First-principles data

transition-state theory on rev-vdW-DF2//r2SCAN+rVV10 gives the reaction O-H* + SiH3(NEt2) → O-SiH3* + HNEt2 (first ligand exchange) on α-cristobalite SiO2(101) with 4.9 single silanols per nm² (1.63 nm² cell) (remark: r2SCAN+rVV10 missed its lab check on barriers) a log10 surface reaction rate constant (s⁻¹, from the adsorbed state, 100 °C) of 7.8, a log10 surface reaction rate constant (s⁻¹, from the adsorbed state, 200 °C) of 8.6, a log10 surface reaction rate constant (s⁻¹, from the adsorbed state, 300 °C) of 9.2 and a log10 surface reaction rate constant (s⁻¹, from the adsorbed state, 400 °C) of 9.6. transition-state theory on rev-vdW-DF2//r2SCAN+rVV10 predicts that the etch step (*N)2(*NH)SiF + HF(g) → (*N)(*NH)SiF2 + *NH (HF breaking the Si-N back bond (to *N)) on NH2/NH-terminated a-Si3N4 (4.3 NH2 nm⁻², 4.3 NH nm⁻²) (cleavage of the 1.78 Å bond of the Si initially coordinated by F at 1.61 Å and N at 1.70, 1.78 and 1.82 Å, cell area 1.16 nm²) (remark: r2SCAN+rVV10 missed its lab check on barriers; a higher saddle may lie on the way; a proton is already shared or passed in the adsorbed state; its edge-sharing tetrahedra may be unusually reactive; one patch of a glass that a learned potential made; one site of one small amorphous model; the surface is metastable, as it has a lower form) has a log10 of the elementary-step rate constant in s⁻¹ from the adsorbed state at T = 25 °C of -11.6, a log10 of the elementary-step rate constant in s⁻¹ from the adsorbed state at T = 250 °C of -1.1 and a log10 of the elementary-step rate constant in s⁻¹ from the adsorbed state at T = 600 °C of 4.5. transition-state theory on r2SCAN+rVV10 predicts that the reaction SiH3* → SiH2* + H* (decomposition of an adsorbed fragment; the group's H moves to a surface Si atom that is three or more bonds from its site, and its Si atom bonds to a surface Si atom that is two bonds from its site) at the two atoms of one dimer (Si-SiH3 and Si-H) on otherwise clean Si(001)-2×1 (2.36 nm² cell) (remark: this method missed its lab check on barriers; a bare dimer is flat rather than buckled in some state; a spin crossing wasn't calculated) has a log10 of the rate constant in s⁻¹ at 400 °C of 6.7, a log10 of the rate constant in s⁻¹ at 600 °C of 8.0, a log10 of the rate constant in s⁻¹ at 800 °C of 8.9 and a log10 of the rate constant in s⁻¹ at 1000 °C of 9.5. transition-state theory on r2SCAN+rVV10 gives the reaction Al(CH3)2* → AlCH3* + CH3* (decomposition of an adsorbed fragment; the group's CH3 moves to a surface Ge atom that is three or more bonds from its site, and its Al atom bonds to a surface Ge atom that is two bonds from its site) at the two atoms of one dimer (Ge-Al(CH3)2 and Ge-CH3) on otherwise clean Ge(001)-2×1 (2.56 nm² cell) (remark: this method missed its lab check on barriers; a state with two lone dangling bonds may have a lower, spin-polarized form) a log10 of the rate constant in s⁻¹ at 300 °C of 7.2, a log10 of the rate constant in s⁻¹ at 400 °C of 7.9 and a log10 of the rate constant in s⁻¹ at 500 °C of 8.4.